Computed values

Task: estimate the r2SCAN+rVV10 result for the etch step (*Si)2(*SiI)SiI + NH3(g) → (*Si)2(*SiI)Si(NH2) + HI(g) (NH3 replacing I) on Si(100)-(2×1), with one I on each dimer atom (1.18 nm² cell) (remark: includes the strain of a crowded layer; its k-points omit Γ, so the gap may be too wide).
Answer: vacuum-aligned HOMO level of the starting slab -5.53 eV, position of the slab's lowest empty level prior to reaction, with the vacuum level set to zero -4.13 eV, E_HOMO of the reacted slab (E_vac = 0, any gas product removed) -5.42 eV and vacuum-aligned lowest unoccupied level of the product slab, free of gaseous products -4.03 eV

Task: estimate the rev-vdW-DF2 result for the reaction tmm* → CH2C(CH)CH2* + H* on Al-terminated NiAl(100) (tmm: trimethylenemethane).
Answer: r(C···H) of the scissile bond in the transition structure 1.86 Å, ν‡ (magnitude of the imaginary frequency, fixed slab) 932 cm⁻¹, net adsorbate charge at the transition state from Bader analysis -2.18 e and ΔE_ZPE‡ for the forward reaction -0.18 eV

Task: estimate the r2SCAN+rVV10 result for the band of the O-H stretch of hydrogen-bonded OH bonded to two Hf (one mode per cell) at the reacting site before the step O-H* + O-Hf(OH)3* → (O)2Hf(OH)2* + H2O (earlier: HfCl4 binds at O-H and loses Cl as HCl, then H2O replaces the grafted group's Cl with OH, releasing HCl (three times)) on hydroxylated m-HfO2(-111) surface (OH coverage: 2.3 nm⁻² terminal, 2.3 nm⁻² bridging) (1.3 nm² cell) (remark: such values missed their lab check in r2SCAN+rVV10; rough for a hydrogen-bonded group).
Answer: anharmonic frequency (Morse estimate) 2738 cm⁻¹

Q: What does r2SCAN+rVV10 give for the reaction O-Mn(C5H5)* + NH3 → O-Mn(NH2)* + CpH (co-reactant's ligand exchange; following O-H* + MnCp2 → O-Mn(C5H5)* + CpH; the grafted Mn is bonded to one O and one OH of the surface) on α-cristobalite SiO2(101) with 4.9 single silanols per nm² (1.63 nm² cell) (remark: the reference surface isn't in its lowest form)?
A: The R(H-C) in the transition-state geometry, new bond is 1.29 Å, the R(Mn-N) in the transition-state geometry, new bond is 2.04 Å, the d(N–H) at the TS (bond cleaved) is 1.54 Å, the TS bond length r(Mn–C), shortest of 5 bonds broken in the reaction is 2.40 Å, the length of the longest of 5 scissile Mn–C bonds in the TS geometry is 3.08 Å and the lower bound on the size of the imaginary frequency along the reaction coordinate at the TS is 794 cm⁻¹.